Simulation summary

binary-encounter-Bethe (BEB) theory on Hartree-Fock orbitals with an ωB97M-V threshold predicts that gaseous ZrCl4(PH3) (name: tetrachloro(phosphine)zirconium) (remark: not checked against measurements; Hartree-Fock's electronic state may differ from DFT's) has a Maxwellian electron-impact ionization rate coefficient at Te = 2 eV of 2.9e-16 m³/s, a Maxwellian electron-impact ionization rate coefficient at Te = 3 eV of 3.1e-15 m³/s, a Maxwellian electron-impact ionization rate coefficient at Te = 5 eV of 2.4e-14 m³/s and a Maxwellian electron-impact ionization rate coefficient at Te = 10 eV of 1.3e-13 m³/s. r2SCAN+rVV10 predicts that a nonpolar o-phase (Pbcn) ZrO2 (111) film with 3 layers of metal ions and vacuum on both sides (orientation given in the axes of a 5.0 × 5.6 × 5.2 Å cell, both faces clean) (remark: not checked against measurements; the Pbcn crystal isn't quite a minimum; the film left that phase as it relaxed, and what it became depends on the search) has an effective coordination number (ECoN) of cation layer 1, counted from the surface (average of the two surfaces) of 5.4 and an effective coordination number (ECoN) of cation layer 2, counted from the surface (average of the two surfaces) of 6.5. r2SCAN meta-GGA predicts that GaN, layered hexagonal, buckling suppressed by constraint, Sc dopant on 50% of cation sites (epitaxially strained to the (0001) plane of the wurtzite phase at -3% biaxial strain, single Ga24Sc24N48 SQS) (remark: not checked against measurements) has a film energy relative to the wurtzite-type film of 380.5 meV per formula unit. a mean-field microkinetic model on optB88-vdW//rev-vdW-DF2 (worse than guessing on published processes) gives thermally activated (plasma-free) ALD of Mo3Si on Mo3Si(110) with Si termination, half-cycles in the order Mo(CO)6, Si2H6 (doses: 10 Pa for 2 s then 100 Pa for 10 s, with 5 s purges) (remark: this model missed its lab check; growth from the precursor alone may be false; the model has no sink for the precursor's carbon, so any that stays limits growth; no growth of Mo3Si; that may be false, as this functional puts deposition too far uphill) a net Mo GPC at 400 °C of 0.044 atoms/nm² and a net Si GPC at 400 °C of 0.089 atoms/nm². optB88-vdW//r2SCAN+rVV10 gives an inhibitor layer of phenol (bound by phenol → C6H5O* + H*, opening a bond of the surface) on methylated amorphous SiO2 (a model of SiOCH), with 2.8 Si-CH3 and 1.4 OH per nm² (1.45 nm² cell) (remark: r2SCAN+rVV10 missed its lab check on layers' densities and losses; one patch of a glass that a learned potential made; the slab may have a lower form; this layer may not form) a saturated surface coverage, with filling stopped when sites run out or the energy gain per further molecule is more than 0.5 eV below that of the first of 3.4 molecules per nm². r2SCAN+rVV10//rev-vdW-DF2 gives the reaction PH2* → PH* + H* on Ni-terminated δ-Ni2Si(100) (axes b < a < c) (remark: the same calculation in rev-vdW-DF2 missed its lab check) a reaction barrier measured from the adsorbed reactant of 0.37 eV. DFT (PBEsol) predicts that Ru on Al's site at the 1/2⟨110⟩ edge dislocation in Al (Fm-3m) (Burgers vector 1/2⟨110⟩, line along ⟨112⟩, glide plane (111), one defect per 9.8 Å of line) (remark: the same calculation in r2SCAN missed its lab check) has a binding energy to the dislocation (positive = attractive) of 0.21 eV. DD-r2SCAN gives the Ag_{Ti} defect in rutile TiO2 (P42/mnm) (total magnetic moment 0 μB for q = -1 and 1 μB for q = -2, metastable configuration at q = -2) (remark: the spin is unsure; a lower electronic state was found; depends on the cell's size; the host also self-traps holes; such barriers missed their lab check, and real ones can be far lower) a classical hole capture barrier at charge -2 from the configuration coordinate diagram of 0.03 eV and an Eb (Marcus), hole capture, q = -2 of 0.01 eV. DFT (PBEsol) gives perovskite SrTiO3 with 1 Hf for Ti in 4 formula units ((110) film at +2% biaxial strain, space group P1, pseudocubic axes a ≤ b) (remark: not checked against measurements; for one orientation of the dopants; omits the quantum motion that keeps real SrTiO3 non-polar; includes local shifts around the defects) a mean Ti polar displacement ⟨ua⟩ of 0.062 Å, a b component of the average Ti polar displacement of 0.069 Å and an avg. Ti polar shift ∥ c of 0.108 Å. r2SCAN+rVV10 gives an individual Rh atom on an uncovered MgO(100) substrate a nearest O neighbor distance at the minimum-energy binding site of 2.04 Å, a vertical distance above the outermost atom of the clean surface, at the minimum-energy site of 2.03 Å, a Bader charge in the ground-state adsorption site of -0.23 e and an abs(μ_spin) on the adatom (Hirshfeld, lowest site) of 1.05 μB. PBE0-D3(BJ) predicts that the gas-phase reaction InH2Et → InH3 + C2H4 has a size of the imaginary frequency along the reaction coordinate at the transition state of 889 cm-1, a RTS(C-H) for bond breaking of 1.684 Å, a RTS(In-C) for bond breaking of 2.378 Å and a r‡(In···H), forming of 1.858 Å. r2SCAN on r2SCAN+rVV10 geometries gives one Ne atom in carbon-doped oxide (SiCOH) with two CH3 for every three Si (amorphous Si27C18O45H54 model) (guest in the most stable position of one cell, its centre 2.25 Å from the nearest atom of the empty glass, nearest guest–host pair Ne–H at 2.54 Å) (remark: not checked against measurements; the glass is a bond-switching model) an incorporation energy relative to the isolated gas species (negative if bound) of -0.06 eV. rev-vdW-DF2 gives the formation of 2 OH* from H2O* and O* on the Mo(111) facet (remark: this method missed its lab check; a lower minimum lies just before the saddle; the top lies below the separated reactants or products) a reaction barrier referenced to the separately adsorbed reactants of -0.23 eV. r2SCAN meta-GGA gives Pb replacing Cu at the Σ5 [001](210) symmetrical tilt boundary of fcc Cu (one Pb atom per 0.14 nm² of GB area, tension normal to the GB at 0 K, lateral lattice parameters fixed, 30-site bicrystal, minimum width 3.6 Å, GB spacing 12 Å) a mean lateral stress (at the highest normal stress, tension positive) of 6.4 GPa and a shear stress on the boundary plane (at the highest normal stress) of 0.0 GPa. r2SCAN meta-GGA predicts that an O atom (bonded to 4 In at 2.16 to 2.28 Å) in amorphous In2O3 (defect-free quenched configuration #2) (remark: such values missed their lab check; a learned potential made the glass) has a ¹⁷O C_Q of -2.84 MHz and an asymmetry parameter of the nuclear quadrupole interaction of 0.69. transition-state theory on rev-vdW-DF2//r2SCAN+rVV10 predicts that the etch step (*N)2(*NH)SiF + HCl(g) → (*N)2SiClF···*NH2 (HCl adding across the Si-N back bond (to *NH)) on β-phase Si3N4 (0001) surface functionalized with fluorine at 6.0 atoms/nm² and NH at 6.0 groups/nm² (simulation cell of 1.50 nm²) (remark: r2SCAN+rVV10 missed its lab check on barriers) has a log base 10 of the number of barrier crossings per second per open site from the gas at 25 °C and 1 Torr of -16.9, a log base 10 of the number of barrier crossings per second per open site from the gas at 250 °C and 1 Torr of -8.8, a log base 10 of the number of barrier crossings per second per open site from the gas at 600 °C and 1 Torr of -4.4, a log10(k/s⁻¹) for barrier crossing from the adsorbed state at 25 °C of -11.3 and a log10(k/s⁻¹) for barrier crossing from the adsorbed state at 250 °C of -1.8. r2SCAN-D4//ωB97X-D3(BJ) gives an intermediate formed when TiF4 undergoes gas-phase ligand exchange with BH3 to yield TiHF3 and BH2F (singlet state, after bond formation but before bond cleavage) (remark: not checked against measurements) an enthalpy relative to the separated reactants at 298 K of -50.3 kJ/mol. ωB97M-V//ωB97X-D3(BJ) predicts that the gas-phase ion-pair formation e⁻ + GeH2(py) → GeH2⁻ + pyridine⁺ + e⁻ (py: pyridine) (remark: not checked against measurements) has a thermodynamic threshold (T = 0 K) of 9.13 eV. r2SCAN meta-GGA predicts that an H atom (neighbours Ga at 1.68 Å (which has 4 O), In at 1.95 Å (4 O); nearest O at 2.31 and 2.46 Å) at an O vacancy holding one H (charge -1; as H on metal; the missing O was bonded to 2 In and 1 Ga; nearest metals In at 1.4 Å, In at 2.1 Å, Ga at 2.7 Å, Ga at 3.2 Å and Zn at 3.2 Å) in low-density non-crystalline InGaZnO4 (mass density 5.53 g/cm³) (remark: such values missed their lab check, which had only other elements; a learned potential made the glass; it may ionize in a larger cell; metals trap two of the electrons, and in HSE06 such forms are almost never as stable as charge +1) has a ²H quadrupole coupling constant C_Q of 0.070 MHz and an asymmetry parameter of the nuclear quadrupole interaction of 0.21. PW6B95-D3(BJ)//ωB97X-D3(BJ) gives the reaction TaBr5(g) + SiH3N(CH3)2(g) → Ta(N(CH3)2)Br4(g) + SiH3Br(g) (ligand exchange) (remark: not checked against measurements) a H(TS) − H(separated reactants) at 298 K on the singlet (S = 0) surface of 9.4 kJ/mol. r2SCAN meta-GGA predicts that Te-doped GaN (P63mc, 6.25% of N sites substituted, 2.7×10²¹ cm⁻³) (neutral dopants arranged periodically, fixed undoped r2SCAN cell, without spin-orbit interaction) (remark: not checked against measurements; its carriers are neither clearly free nor bound; the valence band edge is ill-defined) has a calculated in-gap impurity band centroid above the valence band edge of 0.58 eV, a calculated lowest energy of the dopant-induced band in the gap, referenced to the top of the valence band of -0.20 eV, a calculated upper edge of the in-gap impurity band relative to the VBM of 1.13 eV, an in-gap impurity band (IB) occupancy of 100 %, a degree of localisation on Te of the impurity band in the gap of 39 % and a weight on the first coordination shell of Te of the impurity band (IB) within the bandgap of 16 %. harmonic transition-state theory on rev-vdW-DF2 gives the elementary step SiClI2* → SiClI* + I* on the Si-terminated (210) surface of TiSi (cell with b < c < a) (remark: this method missed its lab check on barriers; no saddle, as the path falls straight to the products) a log10 kf(200 °C) in s⁻¹ of 13.0, a log10 kf(300 °C) in s⁻¹ of 13.1, a log10 kf(400 °C) in s⁻¹ of 13.1 and a log10 of the backward rate constant in site⁻¹ s⁻¹ at 300 °C and unit coverages of 11.5. DFT (PBEsol) gives the band of the O-H stretch of hydrogen-bonded OH2 bonded to Ga (the 3rd highest in wavenumber of 5 such; one mode per cell) on GaN(0001) with a full mixed monolayer on the first-layer Ga atoms (75% OH, 25% H2O) (in-plane cell area of 1.0 nm²) (remark: the slab has an unscreened polarization field) an ω_harm of 2606 cm-1. r2SCAN-D4//ωB97X-D3(BJ) predicts that the gas-phase dissociative electron attachment e⁻ + SnCl2(NCMe) → SnCl(NCMe)⁻ (as loosely held pieces) + Cl (NCMe: acetonitrile) (remark: not checked against measurements) has a thermodynamic threshold (T = 0 K) of 2.66 eV. r2SCAN-D4//ωB97X-D3(BJ) gives the gas-phase dissociative electron attachment e⁻ + SnBr2I → SnBr2 + I⁻ (remark: not checked against measurements) a thermodynamic threshold (T = 0 K) of -1.97 eV. HSE06 on r2SCAN+rVV10 geometries gives Ruddlesden-Popper Sr2TiO4 with 1 La for Sr and 1 Sc for Ti in 4 formula units (lowest arrangement found, stress-free, space group P1) (remark: not checked against measurements) a calculated bandgap of 3.43 eV. CCSD(T)//ωB97X-D3(BJ) predicts that the gas-phase dissociative electron attachment e⁻ + GaMe2(OMe) → GaMe2 + OCH3⁻ (remark: not checked against measurements) has a thermodynamic threshold (T = 0 K) of 2.68 eV. RPBE on rescaled rev-vdW-DF2 geometries gives outward diffusion of C at the Si-terminated IrSi(011) surface (axes b < a < c, 1.3 C atoms/nm², from its most stable site up to 2.15 Å deep to that on the surface) (remark: not checked against measurements; a whole plane shifted sideways, so it may depend on the slab's size) an overall barrier height excluding zero-point energy of 0.83 eV. r2SCAN meta-GGA gives polar Pca2₁ HfO2 containing Ca on 3.12% of cation sites together with compensating O-site vacancies on 1.56% of O sites ((001) thin film, in-plane biaxial strain -2%, one Hf31CaO63 quasirandom supercell, homogeneous ferroelectric switching with the path passing through the tetragonal polymorph) (remark: not checked against measurements) a switching barrier Eb of 69.7 meV per formula unit, a total energy change on polarization reversal with the dopant configuration frozen of 21.0 meV per formula unit and a Ps = ΔP/2 along the c axis of 53.8 μC cm⁻². r2SCAN-D4//ωB97X-D3(BJ) gives the gas-phase dissociative electron attachment e⁻ + toluene → C7H7 (SMILES Cc1[c]cccc1) + H⁻ (remark: not checked against measurements) a thermodynamic threshold (T = 0 K) of 3.88 eV. r2SCAN meta-GGA predicts that InP (F-43m) (in hydrostatic tension) (remark: on a k-mesh that may miss the band edges) has a calculated energy gap Eg at mean linear strain ε = 0% of 1.02 eV, a calculated energy gap Eg at mean linear strain ε = 0.8% of 0.88 eV, a calculated energy gap Eg at mean linear strain ε = 2% of 0.67 eV, a calculated energy gap Eg at mean linear strain ε = 4% of 0.33 eV, a calculated energy gap Eg at mean linear strain ε = 6% of 0.00 eV and a calculated energy gap Eg at mean linear strain ε = 8% of 0.00 eV. r2SCAN+rVV10 gives Pd on S's site in free-standing monolayer 2H-WS2 (remark: a lower bound, as the guest's own compounds aren't counted; not checked against measurements) an energy of formation when neutral, tungsten-rich, taking palladium from its fcc crystal of 1.66 eV and an energy of formation when neutral, sulfur-rich, taking palladium from its fcc crystal of 2.93 eV.